Within r2SCAN+rVV10, octafluorocyclobutane adsorbed on bare Cu(100) (not dissociated, surface concentration 0.99E14 cm-2) is found to have an adsorbate charge state from Bader charge analysis (net charge, electron gain negative) of -0.09 e and a change in work function on adsorption (ΔΦ) of -0.22 eV. Within DFT (r2SCAN), Cu on Hf's site in HfSiO4 (space group I41/amd) (net spin 1 μB at charge -2 and 0 μB at charge -3) is found to have a configuration coordinate displacement ΔQ for the -2/-3 transition of 2.16 amu^½ Å and a largest single-atom relaxation between charge states -2 and -3 of 0.12 Å. O at a vacancy trap on the B sublattice of hexagonal NbB$_{2}$ (niobium diboride) (space group P6/mmm) (O coordinated by 1 B, vacancy formation energy included, O from H$_{2}$O releasing H$_{2}$, removed B referenced to elemental B) was studied in PBEsol on rescaled r2SCAN geometries (remark: not checked against measurements; the real crystal is probably full of vacancies, unlike this ideal one), where its solution energy without ZPE correction equals 3.68 eV and its heat of solution with the ZPE correction calculated in r2SCAN equals 3.47 eV. The complex formed by B substituting for Mg and N substituting for O in MgO (magnesia) (charge -2, atom: Mg with 5 O at 2.06 to 2.15 Å, 1 N at 2.17 Å and 1 B at 2.51 Å, 2.2 Å from the defect) was studied in HSE06 ΔSCF on r2SCAN geometries (remark: such values missed their lab check, which had only other elements; the frozen core may make Mg's shifts 10 to 20% too large), where its Mg 2p XPS chemical shift relative to the defect-free host equals -0.78 eV. Within PBEsol on HSE06 geometries, the complex formed by Ca substituting for Al and F substituting for O in alpha-aluminium oxide (space group R$\bar{3}$c) (charge +1, spin 1/2, about C1 symmetry, nucleus: Al with 6 O at 1.80 to 2.03 Å, 2.0 Å from the atom with the most spin) is found to have a ²⁷Al quadrupolar coupling constant of 4.92 MHz and a net spin within the atom's Voronoi cell of -0.005 electrons. An O atom (neighbours Ga at 1.81 Å (which has 4 O), Zn at 1.90 Å (4 O), Zn at 1.95 Å (5 O)) in amorphous Ga-Zn oxide (Ga:Zn = 1:2) (defect-free, quenched sample 2, 1 eV broadening, energy scale calibrated to ZnO's measured peak) was studied in r2SCAN with a full core hole (remark: not checked against measurements; a learned potential made the glass), where its O K-edge XAS peak cross-section (1st of 2 peaks) equals 1.06 Mb and its oxygen K-edge photoabsorption cross section at peak 2 of 2 equals 0.88 Mb. The reaction Si-O + CH3OH → Si-OCH3 + H-O of one molecule with one Si-O bond in borophosphosilicate glass with three B and two P to 14 Si (modelled as Si28B6P4O75) (at one 1.6 Å bond picked as typical, with the attacked Si bonded to 4 O, and the leaving O to 2 Si at an angle of 138° to the bond) was studied in r2SCAN+rVV10 (remark: the glass is a bond-switching model; a higher saddle may lie on the way), where its zero-point energy correction to the transition-state energy relative to the free gas and the empty glass equals -0.01 eV. Within a mean-field microkinetic model on r2SCAN+rVV10//rev-vdW-DF2 (worse than guessing on published processes), thermal ALD of NiAl on Al-terminated NiAl(100) from Ni(dmap)2, then Al(C2H5)3 (doses: 10 Pa for 2 s then 100 Pa for 10 s, with 5 s purges, dmap: 1-dimethylamino-2-propoxide) (remark: this model missed its lab check; growth from the precursor alone may be false; the precursor already loosens a ligand as it lands; the model has no sink for the precursor's carbon, so any that stays limits growth; saturation is unsure, as dense layers rebuild the surface; unlimited, CVD-like growth from an endless supply of gas, off the film's composition, with solid C favoured; the co-reactant alone keeps depositing its own metal; not yet steady) is found to have a net GPC (Al, 300 °C) of 20000 atoms/nm² and a net GPC (Ni, 300 °C) of 52000 atoms/nm². tetragonal (P4mm) KNbO$_{3}$(001) sandwiched between short-circuited Ir(001) electrodes (16 cation planes thick, ending in NbO$_{2}$ below and KO above, fcc Ir strained to fit the film, abrupt single-domain model) was studied in r2SCAN+rVV10 (remark: not checked against measurements), where its principal strain ε$_{min}$ of the electrode constrained to the film lattice (negative if compressive) equals 3.2 % and its higher principal epitaxial strain of the electrode on the film (tensile positive) equals 3.2 %. Within TASK, near-interface V_O, amorphous SiO$_{2}$ on 1L MoS$_{2}$ (d = 7.3 Å from interface 2 into a-SiO$_{2}$, local coordination 2 × Si) (remark: one site in one model; shallow levels aren't counted) is found to have a stable defect charge at E$_{F}$ = E$_{V}$ of 1L-MoS$_{2}$ of 2 e and a ground-state defect charge q with ε$_{F}$ at the monolayer MoS$_{2}$ conduction-band minimum of 0.00 e. A surface O atom (bonded to H and Si, and to Si of the adsorbate; 3.3 Å below the adsorbate-free surface's top heavy atom) beside intact adsorbed SiH2 on silylated SiO$_{2}$ (α-cristobalite, (101) face) with 2.4 –OSi(CH₃)₃ and 2.4 residual OH per nm² (0.61 nm⁻² coverage) was studied in r2SCAN ΔSCF on r2SCAN+rVV10 geometries (remark: its lab check passed, but had no case like this; one of several forms of this termination; at best metastable, as a reacted form is lower), where its O 1s BE (vs. E$_{vac}$ of the adsorbate-free surface, one-point calibration to experiment) equals 539.24 eV, its ΔE$_{B}$(O 1s) relative to the substrate line equals 1.97 eV, its initial-state part of BE(O 1s) − BE(substrate O 1s) equals 1.88 eV and its screening component of the substrate-referenced oxygen 1s binding-energy shift equals 0.09 eV. Within a mean-field microkinetic model on optB88-vdW//rev-vdW-DF2 (worse than guessing on published processes), NiSi thermal ALD with an AB sequence of Ni(Me-amd)2 and SiH$_{4}$ on Ni/Si-terminated NiSi(010) (axes b < a < c) (doses: 10 Pa for 2 s then 100 Pa for 10 s, with 5 s purges, Me-amd: N,N'-dimethylacetamidinate) (remark: this model missed its lab check; growth from the precursor alone may be false; the precursor already loosens a ligand as it lands; the model has no sink for the precursor's carbon, so any that stays limits growth; saturation is unsure, as dense layers rebuild the surface; self-limited growth, off the film's composition, with solid Si3N4 favoured; the cycles swing, perhaps falsely, and their mean is taken) is found to have a net GPC (Ni, 100 °C) of 0.20 atoms/nm² and a net GPC (Si, 100 °C) of 0.40 atoms/nm². Within harmonic transition-state theory on RPBE//rev-vdW-DF2, the CH$_{3}$C(CH$_{2}$)CH$_{3}$* → CH$_{3}$C(CH$_{2}$)CH$_{2}$* + H* step on the (101) face of Al/Cu-terminated θ-CuAl$_{2}$ (remark: the reactant is unbound in this method, so this means little) is found to have a 200 °C forward rate constant, log10(k/s⁻¹) of 5.5, a 300 °C forward rate constant, log10(k/s⁻¹) of 6.7 and a 400 °C forward rate constant, log10(k/s⁻¹) of 7.5. Within HSE06 on r2SCAN geometries, an O atom (bonded to 3 In and 1 Zn; 2.94 Å from the defect) at interstitial H (charge -1; as H on metal; nearest metals Zn at 1.7 Å, In at 1.9 Å, Zn at 2.2 Å, Zn at 3.3 Å and Zn at 3.3 Å) in amorphous 5:1:6 indium-gallium-zinc oxide (remark: such values missed their lab check; a learned potential made the glass; usually not the lowest form at this charge) is found to have an electric quadrupole coupling constant C_Q of the O-17 nucleus of -1.89 MHz. SiH$_{4}$* → SiH$_{3}$* + H* over Si-terminated tetragonal MoSi$_{2}$(112) in the presence of 1.8 C$_{6}$H$_{6}$ per nm² (surface cell area 1.65 nm²) was studied in optB88-vdW//rev-vdW-DF2 (remark: the same calculation in rev-vdW-DF2 missed its lab check on clean surfaces' barriers), where its intrinsic activation energy of the surface step, from the adsorbed reactant equals 0.55 eV and its apparent activation energy relative to the gas-phase reactant equals 0.16 eV. Within r2SCAN molecular dynamics, the recoil ejection of SiBr3(SiH) from the surface of initially bare Si(100), with buckled dimers (p(2×2)), then modified (added HBr: 6.8 per nm²) (kick along the outward normal to the group SiBr3(SiH) as a whole, which has 2 Si-Si bonds to the surface and whose Si lies 3.10 Å below the highest atom, 1.18 nm² cell at 0 K, one trajectory after a recoil of 7.341 eV) is found to have a restoring force on SiBr$_{3}$(SiH) at 24.99 fs of 2.58 eV/Å, a restoring force on SiBr$_{3}$(SiH) at 49.19 fs of 2.83 eV/Å, a restoring force on SiBr$_{3}$(SiH) at 79.99 fs of 3.06 eV/Å, a restoring force on SiBr$_{3}$(SiH) at 115.19 fs of 3.29 eV/Å, a restoring force on SiBr$_{3}$(SiH) at 172.39 fs of 2.62 eV/Å and a restoring force on SiBr$_{3}$(SiH) at 293.39 fs of 0.16 eV/Å. Within optB86b-vdW on r2SCAN geometries, vacancy-mediated migration of Ni in cubic NbC (niobium(IV) carbide) (space group Fm$\bar{3}$m) (replacing carbon, with a carbon-site vacancy as its partner) (remark: the same calculation in r2SCAN missed its lab check) is found to have an extrinsic diffusion activation energy (fixed vacancy concentration) of 2.63 eV. Within r2SCAN ΔSCF on r2SCAN+rVV10 geometries, a surface Ga atom (bonded to 4 O; 0.7 Å below the adsorbate-free surface's top heavy atom) beside intact adsorbed MoF6 on bare β-Ga2O3(010) (coverage 0.73 per nm²) (remark: its lab check passed, but had no case like this; the surface is metastable, as it has a lower form; partly dissociated, with a bond stretched by over 18%; at best metastable, as a reacted form is lower; a bond of the surface opens) is found to have a ΔE$_{B}$(Ga 2p3/2) relative to the substrate line of 0.51 eV, an initial-state part of BE(Ga 2p3/2) − BE(substrate Ga 2p3/2) of 0.57 eV and a screening component of the substrate-referenced gallium 2p3/2 binding-energy shift of -0.06 eV. Within LAK on r2SCAN geometries, an O atom (bonded to 2 In and 2 Zn; to 2 In and 1 Zn without the defect; 2.60 Å from the defect) at an O vacancy holding two H (charge 0; as one H on metal and a hydroxyl; the missing O was bonded to 3 In; nearest metals In at 2.0 Å, In at 2.2 Å, In at 2.3 Å, Zn at 3.0 Å and In at 3.2 Å) in amorphous InGaZnO$_{4}$ (remark: such values missed their lab check; a learned potential made the glass; includes a lasting rearrangement of the glass) is found to have an electric quadrupole coupling constant C_Q of the O-17 nucleus of 2.60 MHz. an unsupported 6-cation-layer HfO$_{2}$ (100) slab cleaved from the antipolar Pbca phase (atomic oxygen chemisorbed as peroxide, 2 per side in each 26 Å² surface cell, axes of the 10.0 × 5.2 × 5.0 Å cell) was studied in r2SCAN on r2SCAN+rVV10 geometries (remark: not checked against measurements; the bare film is only metastable), where its E$_{ads}$ per O bound as peroxide (vs. bare film + O$_{2}$, negative if favorable) equals 0.148 eV. The ligand transfer F* + HBr → Br* + HF, which hands Br to a top Al atom (originally bonded to 4 F and 2 O) on amorphous AlOF (1.39 nm² surface cell) was studied in r2SCAN+rVV10 (remark: one site of one small amorphous model; the starting site has a lower form), where its zero-point energy contribution to the activation energy from the adsorbed state equals 0.01 eV, its ZPVE correction to the saddle-point energy relative to isolated reactants equals 0.07 eV, its change in zero-point energy on adsorption, before reaction equals 0.06 eV and its zero-point energy correction to the reaction energy, from separated reactants to separated products equals 0.04 eV. Within RPBE ΔSCF on r2SCAN+rVV10 geometries, an O atom (bonded to W, and to Ti of the surface) of intact adsorbed WOCl4 on bare TiN(100) (coverage 0.86 per nm²) (remark: its lab check passed, but had no case like this) is found to have an O 1s BE (vs. E$_{F}$, one-point calibration to experiment) of 530.17 eV. Within LDA + Kubo-Greenwood on PBEsol geometries, anti-site disordering in cubic Ni$_{3}$Si (trinickel silicide) (space group Pm$\bar{3}$m) (chemical long-range order 0.74 (1 ordered, 0 random), started with aligned moments, static atoms, averaged over all directions) (remark: not checked against measurements; unreliable and perhaps mostly an artifact, as the method gives even the perfect crystal a sizable resistivity; the host has few or slow carriers, so it may be off severalfold) is found to have a ρ$_{0}$↑ (↑ = spin parallel to the starting moments) of 250 μΩ cm and a single-spin-channel residual resistivity ρ$_{0}$ (spin antiparallel to the initial magnetisation) of 250 μΩ cm. A W atom (bonded to 6 F, and to N of the surface) of intact adsorbed WF6 on amorphous Si$_{3}$N$_{4}$ surface with F and NH densities of 4.3 and 4.3 nm⁻², respectively (0.86 nm⁻² coverage) was studied in PBEsol ΔSCF on r2SCAN+rVV10 geometries (remark: its lab check passed, but had no case like this; one small patch, and a learned potential made the glass; the surface is metastable, as it has a lower form; its calibration, in a metal, may not carry over; at best metastable, as a reacted form is lower; less sure, as electrons probably drifted into a level that the hole pulls down; functionals disagree widely; less sure for a transition metal in a compound), where its W 4f7/2 BE (vs. E$_{vac}$ of the adsorbate-free surface, one-point calibration to experiment) equals 42.11 eV.